DFT results

w-AlN, arsenic-for-nitrogen substitution (AsN), defect charge +1, spin moment 1 μB, 1×10²⁰ defects per cm³, 300 K, BTE-RTA, phonon-electron scattering not included
functional: PBEsol (partly with r2SCAN force constants) + T-matrix and Boltzmann transport
remark: the same calculation in r2SCAN missed its lab check on dopants that give free carriers; the defect's scattering is probably a little low; leaves out scattering by the defect's spin or reorientation; from a small supercell, whose images affect the defect strongly; sensitive to a small gap between the defect's levels
ν at 50% cumulative κL: 6.1 THz
MFP at the 50% point of the phonon thermal conductivity accumulation function: 55 nm

diamond cubic Si in Fd-3m, Be on Si's site, charge -2, no free-carrier scattering, 1e20 defects/cm³, 300 K, relaxation-time approximation
functional: PBEsol (partly with r2SCAN force constants) + T-matrix and Boltzmann transport
remark: the same calculation in r2SCAN missed its lab check on dopants that give free carriers
ν at 50% cumulative κL: 2.1 THz
MFP at the 50% point of the phonon thermal conductivity accumulation function: 810 nm

ZB InAs, hafnium-for-indium substitution (HfIn), charge state +1, free-carrier scattering neglected, defect concentration 1 × 10²⁰ cm⁻³, T = 300 K, RTA
functional: r2SCAN + T-matrix and Boltzmann transport
remark: this method missed its lab check on dopants that give free carriers; the defect's scattering is probably a little low; the host's gap nearly or wholly closes in this functional
ν at 50% cumulative κL: 0.98 THz
MFP at the 50% point of the phonon thermal conductivity accumulation function: 290 nm

4H-SiC in P63mc, #186, sulfur-for-carbon substitution (SC), 4H phase, 1×10^20 cm^-3 neutral defects on hexagonal C sites, relaxation time approximation at 300 K
functional: r2SCAN + T-matrix and Boltzmann transport
remark: this method missed its lab check
ν at 50% cumulative κL: 3.4 THz
MFP at the 50% point of the phonon thermal conductivity accumulation function: 1300 nm

zinc-blende GaAs in F-43m, Nb on Ga's site, neutral, 2 unpaired electrons, 1e20 defects/cm³, 300 K, relaxation-time approximation
functional: PBEsol (partly with r2SCAN force constants) + T-matrix and Boltzmann transport
remark: the same calculation in r2SCAN missed its lab check; leaves out scattering by the defect's spin or reorientation; from a small supercell, whose images affect the defect strongly
ν at 50% cumulative κL: 1.4 THz
MFP at the 50% point of the phonon thermal conductivity accumulation function: 200 nm

wurtzite ZnO, molybdenum-for-zinc substitution (MoZn), charge state +4, free-carrier scattering neglected, defect concentration 1 × 10²⁰ cm⁻³, T = 300 K, RTA
functional: HSE06 (partly with r2SCAN force constants) + T-matrix and Boltzmann transport
remark: the same calculation in r2SCAN missed its lab check on dopants that give free carriers; the defect's scattering is probably a little low; the change in the bonds probably reaches beyond the atoms calculated; rough, as an atom is too loosely held to be harmonic
ν at 50% cumulative κL: 1.6 THz
MFP at the 50% point of the phonon thermal conductivity accumulation function: 42 nm

cubic AlAs, iron-for-aluminum substitution (FeAl), defect conc. 1E20/cm³, zero charge, 5 unpaired e⁻, temp. 300 K, relaxation-time approx.
functional: PBEsol (partly with r2SCAN force constants) + T-matrix and Boltzmann transport
remark: the same calculation in r2SCAN missed its lab check; leaves out scattering by the defect's spin or reorientation
ν at 50% cumulative κL: 1.6 THz
MFP at the 50% point of the phonon thermal conductivity accumulation function: 380 nm

α-Al2O3 in R-3c, Sb on Al's site, charge -2, Sb relaxed off the site, no free-carrier scattering, 1e20 defects/cm³, 300 K, relaxation-time approximation
functional: r2SCAN + T-matrix and Boltzmann transport
remark: this method missed its lab check on dopants that give free carriers; the defect's scattering is probably a little low; may not be converged in the phonon mesh; the change in the bonds probably reaches beyond the atoms calculated
ν at 50% cumulative κL: 3.9 THz
MFP at the 50% point of the phonon thermal conductivity accumulation function: 37 nm

monoclinic HfO2, titanium-for-hafnium substitution (TiHf), charge state 0, defect concentration 1×10²⁰ cm⁻³, T = 300 K, within the RTA
functional: PBEsol (partly with r2SCAN force constants) + T-matrix and Boltzmann transport
remark: the same calculation in r2SCAN missed its lab check; the host's anharmonic force constants fit less well than usual
ν at 50% cumulative κL: 2.2 THz
MFP at the 50% point of the phonon thermal conductivity accumulation function: 42 nm

GaInZnO4 in R3m, #160, magnesium interstitial defect (Mg_i), ordered cell, defect charge +2, defect density 1e20 cm⁻³, relaxation time approximation at 300 K, scattering by free carriers not included
functional: HSE06 (partly with r2SCAN force constants) + T-matrix and Boltzmann transport
remark: the same calculation in r2SCAN missed its lab check on dopants that give free carriers; the defect's scattering is probably a little low; the real, disordered material conducts heat much less well
ν at 50% cumulative κL: 1.4 THz
MFP at the 50% point of the phonon thermal conductivity accumulation function: 280 nm

wurtzite GaN in P63mc, Be on Ga's site, charge -1, no free-carrier scattering, 1e20 defects/cm³, 300 K, relaxation-time approximation
functional: r2SCAN + T-matrix and Boltzmann transport
remark: this method missed its lab check on dopants that give free carriers; the defect's scattering is probably a little low
ν at 50% cumulative κL: 2.5 THz
MFP at the 50% point of the phonon thermal conductivity accumulation function: 700 nm

cubic diamond (C), substitutional fluorine atom (FC), RTA at 300 K, q = -1, S = 2/2, n_def = 1×10²⁰ cm⁻³, without phonon–carrier scattering
functional: HSE06 (partly with r2SCAN force constants) + T-matrix and Boltzmann transport
remark: the same calculation in r2SCAN missed its lab check on dopants that give free carriers; leaves out scattering by the defect's spin or reorientation; from a small supercell, whose images affect the defect strongly
ν at 50% cumulative κL: 4.9 THz
MFP at the 50% point of the phonon thermal conductivity accumulation function: 2300 nm

zinc blende GeSi, manganese-for-silicon substitution (MnSi), ordered structure, neutral defect with 3 unpaired electrons, defect concentration 1×10²⁰ cm⁻³, T = 300 K, RTA
functional: r2SCAN + T-matrix and Boltzmann transport
remark: this method missed its lab check; leaves out scattering by the defect's spin or reorientation; rough, as its electronic state depends on the k-points; the real, disordered material conducts heat much less well; sensitive to a small gap between the defect's levels
ν at 50% cumulative κL: 1.9 THz
MFP at the 50% point of the phonon thermal conductivity accumulation function: 99 nm

zinc blende BN, hydrogen-for-nitrogen substitution (HN), defect charge +1, spin moment 1 μB, 1×10²⁰ defects per cm³, 300 K, BTE-RTA, phonon-electron scattering not included
functional: r2SCAN + T-matrix and Boltzmann transport
remark: this method missed its lab check on dopants that give free carriers; the defect's scattering is probably a little low; leaves out scattering by the defect's spin or reorientation
ν at 50% cumulative κL: 6.4 THz
MFP at the 50% point of the phonon thermal conductivity accumulation function: 170 nm

wurtzite InN in P63mc, #186, gallium-for-indium substitution (GaIn), charge state 0, defect concentration 1×10²⁰ cm⁻³, T = 300 K, within the RTA
functional: PBEsol (partly with r2SCAN force constants) + T-matrix and Boltzmann transport
remark: the same calculation in r2SCAN missed its lab check; the host's gap nearly or wholly closes in this functional
ν at 50% cumulative κL: 1.8 THz
MFP at the 50% point of the phonon thermal conductivity accumulation function: 360 nm

beta-Ga2O3 in C2/m, In on Ga's site, octahedral Ga site, neutral, 1e20 defects/cm³, 300 K, relaxation-time approximation
functional: HSE06 (partly with r2SCAN force constants) + T-matrix and Boltzmann transport
remark: the same calculation in r2SCAN missed its lab check
ν at 50% cumulative κL: 2.2 THz
MFP at the 50% point of the phonon thermal conductivity accumulation function: 73 nm